DFT results

Within r2SCAN+rVV10, the band of the symmetric Si-Cl stretch of Cl bonded to Si (mixed with the Si-Si stretch of Si bonded to C, two Cl and Si; one mode per cell) at the reacting site after the step Si-H* + Si(nPr)Cl3 → Si-Si(nPr)Cl2* + HCl on dimerized Si(100) slab (2×1 reconstruction, one terminal H per dimer atom) (cell area 1.2 nm²) (remark: the product may have lower forms) is found to have a mean length of the bonds involved in the stretch of 2.072 angstrom, a longitudinal Cartesian force constant between the bonded atoms of 12.8 eV/Å² and a fraction of the band's vibrational character from the assigned motion of 48 %.
Within PBEsol, the band of the symmetric C-H stretch of CH3 bonded to Si (2 modes per cell) at the reacting site after the step O-H* + O-SiMe2(NMe2)* → (O)2SiMe2* + HNMe2 (earlier: SiMe2(NMe2)2 binds at O-H and loses NMe2 as HNMe2) on amorphous SiO2 with 4.1 OH/nm² (cell area 1.5 nm²) (remark: one small patch, and a learned potential made the glass; the product may have lower forms) is found to have a mean length of the bonds involved in the stretch of 1.103 angstrom.